DFT results

r2SCAN+U gives monoclinic Cu₃Co(PO₄)₄ (#6) a gap slope with pressure of -14.9 meV/GPa, a theoretical gap slope with log volume of 0.57 eV, a theoretical least direct gap slope with log volume of 0.54 eV, a log moment slope with log volume of -0.01 and a hydrostatic bulk modulus of 38.3 GPa. r2SCAN+U predicts that BaV10O15 (Cmce) has a gap slope with pressure of -2.4 meV/GPa, a theoretical gap slope with log volume of 0.42 eV, a theoretical least direct gap slope with log volume of 0.21 eV, a log moment slope with log volume of 0.34 and a hydrostatic bulk modulus of 175 GPa. r²SCAN predicts that KYMo2O8 (Pbcn) has a gap slope with pressure of -0.5 meV/GPa, a theoretical gap slope with log volume of 0.01 eV, a theoretical least direct gap slope with log volume of 0.01 eV and a hydrostatic bulk modulus of 30.2 GPa. r2SCAN+rVV10 gives tetragonal copper indium aluminum telluride (Cu₂InAlTe₄) (#121) a gap slope with pressure of 44.7 meV/GPa, a theoretical gap slope with log volume of -2.49 eV, a theoretical least direct gap slope with log volume of -3.47 eV and a hydrostatic bulk modulus of 55.8 GPa. r2SCAN+rVV10 gives monoclinic calcium lanthanum silver selenide (Ca₂LaAgSe₄) (#10) a gap slope with pressure of -52.8 meV/GPa, a theoretical gap slope with log volume of 3.00 eV, a theoretical least direct gap slope with log volume of 2.39 eV and a hydrostatic bulk modulus of 56.9 GPa. r2SCAN+U predicts that monoclinic MnSiO₃ (#15) has a gap slope with pressure of -15.0 meV/GPa, a theoretical gap slope with log volume of 1.20 eV, a theoretical least direct gap slope with log volume of 1.48 eV, a log moment slope with log volume of 0.04 and a hydrostatic bulk modulus of 80.1 GPa. Experimentally, MnSiO3 (C2/c) has a bulk modulus of 88 GPa (clinopyroxene HP-C2/c, high-pressure phase). r2SCAN+rVV10 predicts that monoclinic GeCl₂ (#15) has a gap slope with pressure of -207 meV/GPa, a theoretical gap slope with log volume of 1.90 eV, a theoretical least direct gap slope with log volume of 1.90 eV and a hydrostatic bulk modulus of 9.2 GPa. r2SCAN+U gives triclinic lanthanum molybdenum oxide (La₅Mo₂O₁₂) (#1) a gap slope with pressure of -5.5 meV/GPa, a theoretical gap slope with log volume of 0.74 eV, a theoretical least direct gap slope with log volume of 0.67 eV, a log moment slope with log volume of 0.87 and a hydrostatic bulk modulus of 135 GPa.